First-principles data

[r2SCAN] Sc2Ni9Cu (space group P4/mmm): permittivity at 633 nm (ε1) = -6.9, permittivity at 633 nm (ε2) = 26
[r2SCAN] hexagonal Ti₄InAlN₂ (space group P-6m2, no. 187): permittivity at 633 nm (ε1) = 6.4, permittivity at 633 nm (ε2) = 20
[r2SCAN] Ag2Ga2Sn (space group P4/mbm): permittivity at 633 nm (ε1) = -35, permittivity at 633 nm (ε2) = 17
[r2SCAN] tetragonal ZrCu₄Al₈ (space group I4/mmm, no. 139): permittivity at 633 nm (ε1) = -2.0, permittivity at 633 nm (ε2) = 30
[r2SCAN] tetragonal Y₂CoIr₃Si₄ (space group P-4m2, no. 115): permittivity at 633 nm (ε1) = -3.6, permittivity at 633 nm (ε2) = 17
[r2SCAN] orthorhombic Lu₃Pd₅ (space group Cmcm, no. 63): permittivity at 633 nm (ε1) = -1.7, permittivity at 633 nm (ε2) = 15
[r2SCAN] SrPt2Ga2 (space group I4/mmm): permittivity at 633 nm (ε1) = -6.8, permittivity at 633 nm (ε2) = 20
[r2SCAN+rVV10] rhombohedral Sr₄CaY₃Te₈ (space group R-3m, no. 166): permittivity at 633 nm (ε1) = 3.3, permittivity at 633 nm (ε2) = 1.3
[r2SCAN] orthorhombic Au₂ZnAl₆ (space group Immm, no. 71): permittivity at 633 nm (ε1) = 4.9, permittivity at 633 nm (ε2) = 7.4
[r2SCAN+rVV10] hexagonal La₃NbSb₅ (space group P6₃/mcm, no. 193): permittivity at 633 nm (ε1) = 3.0, permittivity at 633 nm (ε2) = 17
[r2SCAN] MgPt7Bi2P2 (space group I4/mmm): permittivity at 633 nm (ε1) = -6.9, permittivity at 633 nm (ε2) = 32
[r2SCAN] IrNb3Te6 (space group P6322): permittivity at 633 nm (ε1) = 6.5, permittivity at 633 nm (ε2) = 11
[r2SCAN] V4As3 (space group C2/m): permittivity at 633 nm (ε1) = 5.3, permittivity at 633 nm (ε2) = 18
[r2SCAN] tetragonal Sc₂RuAl (space group P4/mmm, no. 123): permittivity at 633 nm (ε1) = 9.2, permittivity at 633 nm (ε2) = 25
[r2SCAN] tetragonal KCu₂Se₂ (space group I4/mmm, no. 139): permittivity at 633 nm (ε1) = 4.3, permittivity at 633 nm (ε2) = 1.1
[r2SCAN] Zr3Pt4Si4 (space group Immm): permittivity at 633 nm (ε1) = 6.9, permittivity at 633 nm (ε2) = 18
[r2SCAN] tetragonal SrRhPtGa₂ (space group P4/nmm, no. 129): permittivity at 633 nm (ε1) = -9.3, permittivity at 633 nm (ε2) = 21
[r2SCAN] orthorhombic Ba₂AuGa₃ (space group Fmmm, no. 69): permittivity at 633 nm (ε1) = -5.3, permittivity at 633 nm (ε2) = 10
[r2SCAN] orthorhombic Ru₂GaB (space group Cmcm, no. 63): permittivity at 633 nm (ε1) = 8.4, permittivity at 633 nm (ε2) = 26
[r2SCAN] tetragonal Y₂IrPt₃Si₄ (space group P-4m2, no. 115): permittivity at 633 nm (ε1) = 1.3, permittivity at 633 nm (ε2) = 15
[r2SCAN] orthorhombic CaYPdZn (space group Amm2, no. 38): permittivity at 633 nm (ε1) = -10, permittivity at 633 nm (ε2) = 11
[r2SCAN+rVV10] orthorhombic MgPtTe₂ (space group Immm, no. 71): permittivity at 633 nm (ε1) = 22, permittivity at 633 nm (ε2) = 20
[r2SCAN] cubic Ta₆RhPt (space group Pm-3, no. 200): permittivity at 633 nm (ε1) = 1.3, permittivity at 633 nm (ε2) = 38
[r2SCAN] orthorhombic HfTi₂IrAu₂Al₃ (space group Amm2, no. 38): permittivity at 633 nm (ε1) = -0.26, permittivity at 633 nm (ε2) = 23
[r2SCAN] La2Pd5Au5 (space group Pmmm): permittivity at 633 nm (ε1) = -5.0, permittivity at 633 nm (ε2) = 22
[r2SCAN] tetragonal CaRhIrGa₂ (space group I-4m2, no. 119): permittivity at 633 nm (ε1) = -2.1, permittivity at 633 nm (ε2) = 18
[r2SCAN] tetragonal HfCo₂B₂ (space group I4/mmm, no. 139): permittivity at 633 nm (ε1) = 0.77, permittivity at 633 nm (ε2) = 26
[r2SCAN] orthorhombic RhPt₃Zn (space group Cmcm, no. 63): permittivity at 633 nm (ε1) = -13, permittivity at 633 nm (ε2) = 33
[r2SCAN] orthorhombic Ag₄Au₈Si (space group Pmm2, no. 25): permittivity at 633 nm (ε1) = -18, permittivity at 633 nm (ε2) = 7.8
[r2SCAN] tetragonal Y₂PdPt₃Ge₄ (space group P-4m2, no. 115): permittivity at 633 nm (ε1) = -4.9, permittivity at 633 nm (ε2) = 14
[r2SCAN] orthorhombic La₆ScMg₅ (space group Cmmm, no. 65): permittivity at 633 nm (ε1) = -7.1, permittivity at 633 nm (ε2) = 19
[r2SCAN] tetragonal YPd₁₅Sb₄ (space group P4/mmm, no. 123): permittivity at 633 nm (ε1) = -4.9, permittivity at 633 nm (ε2) = 31